First-principles data

SnGe3 (P6_3mc, hexagonal), +1% biaxial strain in (0001), no Poisson relaxation by GGA-PBEsol -> min. optical phonon freq. at Γ (imag. as negative) 38.02 cm-1
W2Se3S, 2D sheet by optB88-vdW -> min. optical phonon freq. at Γ (imag. as negative) 101.5 cm-1
Li2SrSnS4 (I-42m, tetragonal) by r²SCAN -> min. optical phonon freq. at Γ (imag. as negative) 100.2 cm-1, mean clamped-ion dielectric constant 4.655, polarization-averaged long-wavelength refractive index 2.158, refractive index difference n_e − n_o -0.027
InVO2S2 (Cmmm, orthorhombic) by PET-MAD-S 1.6 (machine-learned potential) -> min. optical phonon freq. at Γ (imag. as negative) -148.6 cm-1